First-principles data

With DFT-HSE06, we obtain for GeSc2Te4 (I-4, no. 82) a calculated VBM–CBM gap of 0.90 eV.

Calculations on MnLa2CdO6 (R3, no. 146) (R3 site ordering, fraction of unlike pairs = 57%) with AM05 yield a calculated VBM–CBM gap of 1.67 eV.

Calculations on Pt2Sn2TiSe10 (C2/m, no. 12) (under an applied pressure of 3 GPa) with OFR2 yield a calculated VBM–CBM gap of 0.00 eV.

With r²SCAN0, we obtain for ordered Ba0.5Ca0.5AgAs (P-3m1, no. 164) (uniaxial [11-20] strain of +1.5%, laterally clamped) a calculated VBM–CBM gap of 1.33 eV.

With HISS, we obtain for Ta2Ir5RuAl4 (I4/mmm) a calculated VBM–CBM gap of 0.00 eV.

With DFT-PBEsol, we obtain for Au3Cu2 (P-3m1) (+3.6% uniaxial strain along [11-20], other dimensions held) a calculated VBM–CBM gap of 0.00 eV.

With evGW@r²SCAN, we obtain for C12H24N2Se2 (P-1, no. 2) a calculated VBM–CBM gap of 4.65 eV.

Calculations on Cd4Hg2SeTe5 (Cm) (at 1 GPa) with DFT-r2SCAN yield a calculated VBM–CBM gap of 0.49 eV.

With HISS, we obtain for Y5O7 (C2/m, no. 12) a calculated VBM–CBM gap of 0.00 eV.

With mBJ, we obtain for Cd2ZnSSe2 (Cmc21) (-1.2% uniaxial strain along [100]) a calculated VBM–CBM gap of 2.34 eV.

With DFT-HSE06, we obtain for SbNiF6 (R-3, no. 148) (under an applied pressure of 3 GPa) (remark: doubtful) a calculated VBM–CBM gap of 0.56 eV.

With DFT-HSE06, we obtain for AgBaSeF (P4/nmm, no. 129) a calculated VBM–CBM gap of 2.42 eV.

Calculations on RbLiCuAs (P21/m) (+2% biaxial strain in the (001) plane) with GW (G₀W₀@HSE06) yield a calculated VBM–CBM gap of 1.33 eV.

Calculations on ordered WS1.5Se0.5 (Cm, no. 8) ((100) biaxial strain, ε_∥ = +2.4%, ε_⊥ = 0) with HSE06@PBE yield a calculated VBM–CBM gap of 1.13 eV.

With DFT-r2SCAN, we obtain for AgCuAl2Se4 (Amm2) a calculated VBM–CBM gap of 1.06 eV.

Calculations on Ni2Mg2Si3 (C2/m, no. 12) (uniaxial strain ∥ [100]: +1%) with DFT-PBEsol yield a calculated VBM–CBM gap of 0.00 eV.